We ran RPBE//rev-vdW-DF2 on the reaction Ir(Cp)* → Ir(cyclo[CCHCHCHCH])* + H* on Ir(111) and found that its activation barrier from the adsorbed reactant is 1.75 eV. When the reaction MoCl2* → MoCl* + Cl* on Mo(110) is calculated with rev-vdW-DF2 (remark: this method missed its lab check), the activation barrier from the adsorbed reactant is 0.38 eV. When the reaction CCCC* → 2 C2* on Rh(211) is calculated with rev-vdW-DF2 (remark: this method missed its lab check), the activation barrier from the adsorbed reactant is 0.73 eV. We ran RPBE//rev-vdW-DF2 on loss of H from the side group of cyclo[C(C(CH$_2$)(CH$_3$))CHCHC(CH$_3$)CHCH]* to the surface, giving cyclo[C(C(CH)(CH$_3$))CHCHC(CH$_3$)CHCH]* + H*, on Ru(10$\bar{1}$1) and found that its activation barrier from the adsorbed reactant is 0.43 eV and its energy of the transition state relative to the gas-phase reactant is -1.09 eV. When the surface reaction COOH* → CO$_2$* + H* on the Al-terminated γ-TiAl(110) surface is calculated with optB88-vdW//rev-vdW-DF2 (remark: the same calculation in rev-vdW-DF2 missed its lab check), the activation barrier from the adsorbed reactant is 0.62 eV. When the reaction Ti(N(CH3)2)2(Cp)* → Ti(N(CH3)2)(Cp)* + N(CH3)2* on N/Ti-terminated TiN(100) is calculated with r2SCAN+rVV10//rev-vdW-DF2 (remark: the same calculation in rev-vdW-DF2 missed its lab check), the activation barrier from the adsorbed reactant is 1.26 eV. We ran optB88-vdW//rev-vdW-DF2 on the reaction HBr* → Br* + H* on Si/Ti-terminated C54-TiSi2(131) (axes a < b < c) (remark: the same calculation in rev-vdW-DF2 missed its lab check; the saddle is mainly another motion than the bond's breaking) and found that its activation barrier from the adsorbed reactant is 0.03 eV and its energy of the transition state relative to the gas-phase reactant is -0.21 eV.